{"compound": "Zr3O", "space_group": "No. 155", "system": "(0001) surface plane, terminated by O over 3 Zr", "method": "r2SCAN meta-GGA", "work function [eV]": 3.91}
{"compound": "Ti3N", "space_group": "P6322", "system": "(0001) surface, ending in N over 3 Ti", "method": "r2SCAN meta-GGA", "work function [eV]": 4.57}
{"compound": "TbMgCo4", "space_group": "F-43m", "system": "(110) surface, ending in TbMgCo2 over 2 Co", "method": "r2SCAN meta-GGA", "work function [eV]": 3.34}
{"compound": "Pt2CuS4", "space_group": "No. 10", "system": "(0 1 0) surface plane, terminated by Cu2S2 over Pt", "method": "r2SCAN meta-GGA", "work function [eV]": 5.86}
{"compound": "ErAuAl", "space_group": "Pnma", "system": "(101) surface, ending in ErAu over Er", "method": "r2SCAN meta-GGA", "work function [eV]": 3.32}
{"compound": "Cu3Sn", "space_group": "Cmcm", "system": "(010) surface, ending in Sn over Cu, 2 Cu, 2 Cu and Cu", "method": "r2SCAN meta-GGA", "work function [eV]": 4.57}
{"compound": "NaCl-type PrAs", "system": "(1 0 0) surface plane, terminated by PrAs over PrAs", "method": "r2SCAN+rVV10", "work function [eV]": 3.91}
{"compound": "Cu2CeGe2", "space_group": "No. 139", "system": "(1 0 1) surface plane, terminated by Ce over Cu", "method": "r2SCAN meta-GGA", "work function [eV]": 2.22}
{"compound": "Al3Ir2NiHf2Sc", "space_group": "No. 38", "system": "(1 0 2) surface plane, terminated by 2 Ir over 2 Hf", "method": "r2SCAN meta-GGA", "work function [eV]": 4.21}
{"compound": "Cu4Si", "space_group": "No. 87", "system": "(1 1 0) surface plane, terminated by Cu over Si", "method": "r2SCAN meta-GGA", "work function [eV]": 4.16}
{"compound": "Rh5Ca2B4", "space_group": "No. 69", "system": "(0 1 0) surface plane, terminated by 2 B over 4 Rh", "method": "r2SCAN meta-GGA", "work function [eV]": 5.38}
{"compound": "V6Si5", "space_group": "Ibam", "system": "(010) surface, ending in half a plane of Si over VSi", "method": "r2SCAN meta-GGA", "work function [eV]": 4.44}
{"compound": "B2 YIn", "space_group": "Pm-3m", "system": "(111) surface, ending in Y over In", "method": "r2SCAN meta-GGA", "work function [eV]": 2.67}
{"compound": "ZrHf2C3", "space_group": "No. 164", "system": "(0001) surface plane, terminated by a half layer of Zr over C", "method": "r2SCAN meta-GGA", "work function [eV]": 2.65}
{"compound": "Co2ErB2", "space_group": "No. 139", "system": "(0 0 1) surface plane, terminated by Er over B", "method": "r2SCAN meta-GGA", "work function [eV]": 3.37}
{"compound": "Rh4ThB4", "space_group": "No. 137", "system": "(0 0 1) surface plane, terminated by a half layer of Th over Rh2B2", "method": "r2SCAN meta-GGA", "work function [eV]": 3.29}